Computed values

## MgO, Sn substituting for Mg, charge +1, spin 1/2, about Oh symmetry, nucleus: Mg with 6 O at 2.06 to 2.11 Å, 4.25 Å from the atom with the most spin, mean of 6 alike
DFT-HSE06 results
remark: this charge is never the stable one; the isotropic part lacks core polarization
principal value of A(²⁵Mg) with the lowest magnitude: -5.10 MHz
intermediate-magnitude principal value of the ²⁵Mg hyperfine tensor: -5.10 MHz
largest-magnitude ²⁵Mg A-tensor eigenvalue: -6.14 MHz